HSE predicts that a Si₂Ge-back-bonded Ge dangling bond near the interface of SiO₂ with strain-free Si₀.₅Ge₀.₅(001) (0.5 Å into the Si0.5Ge0.5 from interface 2) (remark: one site in one model; this method failed its lab check on Si and SiC) has a Fermi level position above the Si₀.₅Ge₀.₅ VBM where the stable charge state changes between 0 and -1 of 0.14 eV.
r²SCAN predicts that a Ge vacancy near the interface of pseudomorphic Si0.5Ge0.5 on Si(001) (3.5 Å into the Si0.5Ge0.5 from interface 1, at a site bonded to 2 Ge + 2 Si) (remark: one site in one model; the same calculation in HSE06 missed its lab check) has a Fermi level position above the Si₀.₅Ge₀.₅ VBM where the stable charge state changes between -1 and -2 of 0.20 eV.